{"compound": "Nb2TiHf3N6", "space_group": "C2/m", "system": "uniaxial [001] strain of +3%, laterally clamped", "method": "r2SCAN", "density of electronic states g(E) within roughly 0.4 eV on either side of the Fermi level [states/eV per atom]": 0.352, "E_strained − E_unstrained [meV atom⁻¹]": 13.26, "uniaxial stress (tension positive) [GPa]": 12.85}